Computed values

Compound & Space group & System & Functional & Remark & Result & lab value \\
\hline
MgZn3SSe3 & P3m1 & (11-20) surface, 6.0 Å film & HSEsol & - & ionization potential (IP) 6.7 eV & - \\
tetragonal Ga4 Sb2 Se1 Sn1 & No. 121 & Te_Sb defect, 1 in 8 & MACE-MPA-0+D3(BJ) (machine-learned potential) & - & substitution energy -0.4 eV & - \\
orthorhombic C1 Hf3 Sb1 & No. 63 & Cl_C defect, 1 in 6 & r²SCAN & - & substitution energy 1.7 eV & - \\
tetragonal N4 Ta1 Zr4 & No. 87 & - & GGA-PBEsol & without LO-TO splitting & highest Γ-point phonon frequency 583 1/cm & - \\
trigonal C4 Nb1 Ta6 V1 & No. 156 & neutral vanadium interstitial, 48-atom cell & r²SCAN & doubtful: the result may have an error that comes from the set-up or the analysis & maximum displacement of a host atom from its unrelaxed position 2.005 Å & - \\
rhombohedral Be1 Se4 Zn3 & No. 160 & (11-20) surface, 5.8 Å film & r²SCAN & - & ionization potential (IP) 6.0 eV & - \\
hexagonal As1 O4 Y1 & No. 180 & - & SCAN & - & theoretical band gap 4.8 eV & - \\
CrCo2Zn2 & I4/mmm & neutral Cr vacancy, 25-atom cell & vdW-DF-cx & - & electronic density of states near the Fermi level (within about 0.4 eV) 0.850 states/eV per atom & - \\
tetragonal Nb2 Ti3 & No. 139 & (001) surface, 21.8 Å film & HSE06 & doubtful: it includes the strain energy of another functional's geometry & surface energy 1.8 J/m² & - \\
ramsdellite TiO2 & - & - & PBEsol+U & - & theoretical largest Eg near the Fermi energy 2.928 eV; theoretical energy gap between occupied and unoccupied states 2.928 eV & TiO2 (phase not stated): band gap = 3.0 eV (bulk) \\
monoclinic S2 Si1 & No. 14 & I_S defect (site 2 of 2), 1 in 24 & RS-DDH & - & theoretical energy gap between occupied and unoccupied states 2.174 eV; net spin magnetization integrated over the cell 1 μ_B; maximum atom-resolved spin moment 0.246 μ_B & - \\
monoclinic Al3 Au2 Sc3 Zn1 & No. 8 & - & r²SCAN & - & electronic density of states near the Fermi level (within about 0.4 eV) 0.524 states/eV per atom & - \\
wurtzite GaP & - & Pd_Ga defect, 1 in 18 & r2SCAN+D3(BJ) & - & substitution energy 2.2 eV & - \\
Zn3Ta2O8 & C2/c & H substituting for O (site 3 of 4), 1 in 16 & r²SCAN & - & unit-cell edge length a 8.904 Å; lattice parameter b 8.428 Å; unit-cell edge length c 9.399 Å; mean dopant–neighbour distance over the 3 closest atoms 2.001 Å; change in average atomic volume -0.148 % & - \\
orthorhombic Bi2 Hf3 Pd4 Sb2 & No. 42 & Hf_i (q = 0) defect, 33-atom cell, from the pure elements & PET-MAD-S 1.6 (machine-learned potential) & - & E_form -0.2 eV & - \\
triclinic Ca1 Ge4 O10 Sr1 & No. 1 & - & MACE-MPA-0 (machine-learned potential) & - & Debye temperature from elastic constants 380.4 K & - \\